DFT results

r2SCAN-D4//ωB97X-D3(BJ) predicts that gaseous Ta(NtBu) (name: (tert-butylimido)tantalum) (remark: not checked against measurements; a ground state's spin is unsure) has an adiabatic IP of 6.64 eV.

ωB97M-V//ωB97X-D3(BJ) predicts that gaseous AlHCl (name: chlorohydridoaluminium) has an adiabatic IP of 7.32 eV.

PBE0-D3(BJ)//ωB97X-D3(BJ) predicts that gaseous PCl2(NEt2) (name: dichloro(diethylamino)phosphine) (remark: not checked against measurements; the ion is at best metastable) has an adiabatic IP of 8.22 eV.

ωB97M-V//ωB97X-D3(BJ) predicts that gaseous NiCl (name: nickel monochloride) (remark: not checked against measurements; an electronic state is unsure) has an adiabatic IP of 9.22 eV.

r2SCAN-D4//ωB97X-D3(BJ) predicts that gaseous GeF4(OH2) (name: aquatetrafluorogermanium) (remark: not checked against measurements; DFT may falsely share the charge between the ion's pieces) has an adiabatic ionization energy (AIE) with the cation as a loose complex of fragments of 11.76 eV.

ωB97M-V//ωB97X-D3(BJ) predicts that gaseous CF3C(O)CHC(CF2)OH (remark: not checked against measurements) has an adiabatic IP of 8.53 eV.

ωB97M-V//ωB97X-D3(BJ) predicts that gaseous C7H6 (SMILES [CH]c1ccccc1) (remark: not checked against measurements; a ground state's spin is unsure) has an adiabatic IP of 7.38 eV.

PBE0-D3(BJ)//ωB97X-D3(BJ) gives gaseous Hf(EtCp) (name: (ethylcyclopentadienyl)hafnium) (remark: not checked against measurements; a ground state's spin is unsure) an adiabatic IP of 5.75 eV, an EA_adiab of 0.48 eV and a VDE of the anion of 0.46 eV.

CCSD(T)//ωB97X-D3(BJ) predicts that gaseous Ru(MeCp) (name: (methylcyclopentadienyl)ruthenium) (remark: not checked against measurements) has an adiabatic IP of 5.49 eV and a vertical electron affinity of 0.60 eV.

B2GP-PLYP-D3(BJ)//ωB97X-D3(BJ) predicts that gaseous SiF (name: fluorosilylidyne radical) has an adiabatic IP of 7.34 eV and an EA_adiab of 0.77 eV.

r2SCAN-D4//ωB97X-D3(BJ) gives gaseous GaMe(NMe2)2 (name: bis(dimethylamido)(methyl)gallium) (remark: not checked against measurements) an adiabatic IP of 6.99 eV.

ωB97M-V//ωB97X-D3(BJ) predicts that gaseous GeCl3(NEt2) (name: trichloro(diethylamino)germane) (remark: not checked against measurements; the ion is at best metastable) has an adiabatic IP of 8.24 eV.

PBE0-D3(BJ)//ωB97X-D3(BJ) predicts that gaseous CH2CN (name: cyanomethyl radical) has an adiabatic IP of 10.39 eV.

ωB97M-V//ωB97X-D3(BJ) gives gaseous Fe(CO)2(N2) (name: dicarbonyl(dinitrogen)iron) (remark: not checked against measurements; a ground state's spin is unsure) an adiabatic IP of 6.29 eV.

ωB97M-V//ωB97X-D3(BJ) predicts that gaseous Pt(CO)(CNMe) (name: carbonyl(methyl isocyanide)platinum) (remark: not checked against measurements) has an adiabatic IP of 7.65 eV.

r2SCAN-D4//ωB97X-D3(BJ) gives gaseous CFClBr (name: bromochlorofluoromethyl radical) an adiabatic IP of 8.12 eV.

r2SCAN-D4//ωB97X-D3(BJ) predicts that gaseous C6F5 (name: pentafluorophenyl radical) (remark: a ground state's spin is unsure) has an adiabatic IP of 9.36 eV.

r2SCAN-D4//ωB97X-D3(BJ) predicts that gaseous BH2(NMe2) (name: (dimethylamino)borane) (remark: not checked against measurements) has an adiabatic IP of 8.93 eV.

ωB97M-V//ωB97X-D3(BJ) gives gaseous ZnEtCl (name: chloro(ethyl)zinc) (remark: not checked against measurements) an adiabatic IP of 9.53 eV, an EA_adiab of 0.19 eV and a VDE of the anion of 1.21 eV.

CCSD(T)//ωB97X-D3(BJ) gives gaseous GaCl(NH2)2 (name: diamidochlorogallium) (remark: not checked against measurements) an adiabatic IP of 9.38 eV, an EA_adiab of 0.39 eV and a VDE of the anion of 1.80 eV.

ωB97M-V//ωB97X-D3(BJ) predicts that gaseous TiF3(py) (name: trifluoro(pyridine)titanium) (remark: not checked against measurements) has an adiabatic IP of 6.74 eV.

ωB97M-V//ωB97X-D3(BJ) gives gaseous FeCp(CO) (name: carbonyl(cyclopentadienyl)iron) (remark: a ground state's spin is unsure) an adiabatic IP of 6.94 eV.

CCSD(T)//ωB97X-D3(BJ) predicts that gaseous PtOBr2 (name: dibromooxoplatinum) (remark: not checked against measurements; a ground state's spin is unsure) has an adiabatic IP of 9.31 eV, a vertical electron affinity of 3.61 eV and an EA_adiab of 3.83 eV.

PBE0-D3(BJ)//ωB97X-D3(BJ) gives gaseous ZrI2 (name: zirconium diiodide) (remark: not checked against measurements) an adiabatic IP of 6.98 eV.